DFT results

BaAgSeF(1 0 0) slab in P4/nmm, thickness t = 4.3 Å | PET-MAD-S 1.6 (machine-learned potential) | surface energy: 0.60 J/m²
MgZrPdZn(1 1 0) slab in F4̄3m, thickness t = 9.2 Å | PBEsol | surface energy: 1.57 J/m²
Y₂NiZn(1 1 0) slab in P4/mmm, thickness t = 4.8 Å | PBEsol | surface energy: 1.15 J/m²
IrCu3 in P63/mmc, (10-10) surface, 4.5 Å film | SevenNet-l3i5 (machine-learned potential) | surface energy: 1.33 J/m²
Ti₂Ag₅(1 1 0) slab in I4/mmm, thickness t = 10.2 Å | EAM (force field) | surface energy: 1.10 J/m²
ScPd₂Pb(1 1 0) slab in Fm3̄m, thickness t = 9.3 Å | LDA (remark: doubtful: it includes the strain energy of another functional's geometry) | surface energy: 1.24 J/m²
PtAuAg₂(112̄0) slab in P6̄m2, thickness t = 8.4 Å | MS-PBEl (remark: doubtful: it includes the strain energy of another functional's geometry) | surface energy: 1.24 J/m²
Pd₆Zn₂B(1 1 1) slab in Fm3̄m, thickness t = 4.6 Å | PET-MAD-S 1.6 (machine-learned potential) | surface energy: 1.40 J/m²
Au₂Sn₃(101̄1) slab in R3̄c, thickness t = 8.8 Å | r2SCAN+SOC (remark: doubtful: it includes the strain energy of another functional's geometry) | surface energy: 0.50 J/m²
9R Li(0001) slab, thickness t = 22.3 Å | BLYP (remark: doubtful: it includes the strain energy of another functional's geometry) | surface energy: 0.36 J/m²
Mg₄Pt₂Ga₃(1 0 0) slab in C2/m, thickness t = 13.6 Å | HSE06 (remark: doubtful: it includes the strain energy of another functional's geometry) | surface energy: 0.96 J/m²
Ti₄NbGe₃(1 0 1) slab in I4/mcm, thickness t = 6.8 Å | PET-OMAD-S (machine-learned potential) | surface energy: 1.87 J/m²
NaH3ZnO3 in P42bc, (110) surface, 7.6 Å film | r2SCAN | surface energy: 0.73 J/m²
In₃GaNAs₃(0 1 0) slab in Cm, thickness t = 6.0 Å | HSE12s (remark: doubtful: it includes the strain energy of another functional's geometry) | surface energy: 0.54 J/m²
Ti3CuGa3 in C2/m, (100) surface, 9.8 Å film | MS1 (remark: doubtful: it includes the strain energy of another functional's geometry) | surface energy: 2.27 J/m²
Pb5SSe3Te in I4mm, (100) surface, 6.5 Å film | PET-OMat-S (machine-learned potential) | surface energy: 0.37 J/m²
RuNi₄(0 0 1) slab in Immm, thickness t = 18.6 Å | r2SCAN-L (remark: doubtful: it includes the strain energy of another functional's geometry) | surface energy: 2.24 J/m²
MnPt7Ge2 in I4/mmm, (100) surface, 5.9 Å film | MACE-MPA-0 (machine-learned potential) | surface energy: 1.61 J/m²
Co₂Pt₆Ni(0 1 0) slab in Fmmm, thickness t = 22.5 Å | r2SCAN | surface energy: 1.69 J/m²
Sr4GaBi in C2/c, (001) surface, 12.3 Å film | PET-MAD-S 1.6 (machine-learned potential) | surface energy: 0.48 J/m²
ScAg₂Zn(0 0 1) slab in Cmcm, thickness t = 9.2 Å | r2SCAN | surface energy: 1.21 J/m²
Sc2MnRh3 in Cmmm, (010) surface, 19.7 Å film | HSE06 (remark: doubtful: it includes the strain energy of another functional's geometry) | surface energy: 2.00 J/m²
Sc₃Ir₂Zn(1 1 0) slab in P4/mmm, thickness t = 9.0 Å | HSE06 (remark: doubtful: it includes the strain energy of another functional's geometry) | surface energy: 1.74 J/m²
VPtB(0 0 1) slab in Cmcm, thickness t = 10.2 Å | HSE06 (remark: doubtful: it includes the strain energy of another functional's geometry) | surface energy: 2.96 J/m²
MnAl₆Si₂(101̄0) slab in P6̄2m, thickness t = 11.8 Å | BEEF-vdW (remark: doubtful: it includes the strain energy of another functional's geometry) | surface energy: 1.05 J/m²
LiNbO3-type LiReO₃(112̄0) slab, thickness t = 10.1 Å | r2SCAN+rVV10 (remark: doubtful: it includes the strain energy of another functional's geometry) | surface energy: 1.48 J/m²
L12 YbIn₃(1 1 1) slab, thickness t = 7.9 Å | PBEsol | surface energy: 0.83 J/m²
Rh₃Cu(112̄0) slab in P6̄m2, thickness t = 8.0 Å | PET-MAD-S 1.6 (machine-learned potential) | surface energy: 2.36 J/m²
Mg₃PdAl₃Ge₂(101̄0) slab in P6̄2m, thickness t = 11.7 Å | HSE06 (remark: doubtful: it includes the strain energy of another functional's geometry) | surface energy: 0.92 J/m²
PtPd₅(0 1 0) slab in C2/m, thickness t = 16.5 Å | HSE06 (remark: doubtful: it includes the strain energy of another functional's geometry) | surface energy: 1.59 J/m²
BiVO₄(0 1 0) slab in Pbcn, thickness t = 17.8 Å | HSE06 | surface energy: 0.22 J/m²
Y₂Cu₂GeSn(112̄0) slab in P3m1, thickness t = 4.4 Å | LDA (remark: doubtful: it includes the strain energy of another functional's geometry) | surface energy: 1.60 J/m²